GaW2 in I4/mcm was studied in HSE12s, where its lowest q = 0 optical phonon frequency ν_opt (minus sign if imaginary) equals 92.16 cm-1.

Rh3Ru in Pmmm was studied in PET-MAD-S 1.6 (machine-learned potential), where its lowest q = 0 optical phonon frequency ν_opt (minus sign if imaginary) equals 139.8 cm-1.

Within r2SCAN meta-GGA, GeSi8Sn in R3m is found to have a lowest q = 0 optical phonon frequency ν_opt (minus sign if imaginary) of 55.08 cm-1, an orientation-averaged phonon thermal conductivity at 300 K of 48.41 W m-1 K-1, a lattice thermal conductivity perpendicular to the c axis at 300 K of 60.95 W m-1 K-1, a c-axis lattice thermal conductivity at 300 K of 23.32 W m-1 K-1 and a κ_l,avg (300 K, no isotope scattering) of 54.61 W m-1 K-1.

Cu2HgGeSe2Te2 in Fmm2 (+0.8% biaxial strain in the (010) plane) was studied in DFT (PBEsol), where its lowest q = 0 optical phonon frequency ν_opt (minus sign if imaginary) equals 30.63 cm-1.

MgMoN2 in P63/mmc (+0.8% (11-20) biaxial strain) was studied in DFT (PBEsol), where its lowest q = 0 optical phonon frequency ν_opt (minus sign if imaginary) equals 117.6 cm-1, its orientation-averaged phonon thermal conductivity at 300 K equals 49.86 W m-1 K-1, its lattice thermal conductivity perpendicular to the c axis at 300 K equals 61.98 W m-1 K-1, its c-axis lattice thermal conductivity at 300 K equals 25.62 W m-1 K-1 and its κ_l,avg (300 K, no isotope scattering) equals 60.15 W m-1 K-1.

Within r2SCAN meta-GGA, α-ThSi2-type LaSi2 in I41/amd is found to have a lowest q = 0 optical phonon frequency ν_opt (minus sign if imaginary) of 106.7 cm-1, a 300 K lattice-scattering resistivity in the basal plane of 20.29 μΩ cm, a phonon-limited resistivity along the c axis at 300 K of 22.46 μΩ cm, an electron-phonon coupling parameter of 0.470 and a mean free path of electrons at 300 K of 7.641 nm. When it is measured, the resistivity is 236 μΩ cm (tetragonal) and the resistivity is 236 μΩ cm (293 K).

AsPd5Zn in P4/mmm was studied in PET-OMat-S (machine-learned potential), where its lowest q = 0 optical phonon frequency ν_opt (minus sign if imaginary) equals 81.27 cm-1.

HfZrRu2Bi2 in P-4m2 (on the lattice of HfZrRu2Sb2) was studied in DFT (PBEsol), where its lowest q = 0 optical phonon frequency ν_opt (minus sign if imaginary) equals 79.24 cm-1.

Within DFT (PBEsol), Co2Ir3Ti3 in P-62m (-2.4% [0001] uniaxial strain) is found to have a lowest q = 0 optical phonon frequency ν_opt (minus sign if imaginary) of 88.40 cm-1.

Within DFT (PBEsol), AlIn4N4Sb in R3m is found to have a lowest q = 0 optical phonon frequency ν_opt (minus sign if imaginary) of 35.32 cm-1.

Within HSE06 hybrid DFT, BaCaCu2P2 in P-3m1 is found to have a lowest q = 0 optical phonon frequency ν_opt (minus sign if imaginary) of 89.06 cm-1.

Within PET-OMat-S (machine-learned potential), Sc2CH2 in P-3m1 is found to have a lowest q = 0 optical phonon frequency ν_opt (minus sign if imaginary) of 199.0 cm-1.

Cs2GeP2 in Ibam (-3.6% (100) biaxial strain) was studied in DFT (PBEsol), where its lowest q = 0 optical phonon frequency ν_opt (minus sign if imaginary) equals 42.60 cm-1.

PbZn5 in R32 was studied in r2SCAN meta-GGA, where its lowest q = 0 optical phonon frequency ν_opt (minus sign if imaginary) equals 21.11 cm-1.

LaPdMnGe2 in I-4m2 (+2% biaxial strain in the (110) plane, other dimensions held) was studied in DFT (PBEsol), where its lowest q = 0 optical phonon frequency ν_opt (minus sign if imaginary) equals 66.73 cm-1.

Within PET-MAD-S 1.6 (machine-learned potential), Mg2HgZnSe4 in R3m is found to have a lowest q = 0 optical phonon frequency ν_opt (minus sign if imaginary) of 23.69 cm-1, an orientation-averaged phonon thermal conductivity at 300 K of 2.316 W m-1 K-1, a lattice thermal conductivity perpendicular to the c axis at 300 K of 3.112 W m-1 K-1, a c-axis lattice thermal conductivity at 300 K of 0.724 W m-1 K-1 and a κ_l,avg (300 K, no isotope scattering) of 2.387 W m-1 K-1.